{"formula": "MnFeCo4P2", "sg": "P4/nmm", "xc": "r2SCAN meta-GGA", "atomic volume [Å^3/atom]": 11.1}
{"formula": "BaBeNpN3", "sg": "Cmcm", "xc": "r2SCAN meta-GGA", "net spin moment [μB per atom]": 0.33}
{"formula": "Sr3CaMn2FeO10", "sg": "I4mm", "xc": "r2SCAN meta-GGA", "crystal density [g/cm³]": 5.30, "formation energy ΔEcp relative to the most competing phases [meV atom⁻¹]": 27, "cohesive energy (E_coh) [eV/atom]": 5.34, "D(EF) [per eV per atom]": 0.07}
{"formula": "Mg3Zn2As2Te2", "sg": "P-4m2", "xc": "r2SCANh", "calculated band gap Eg [eV]": 1.62}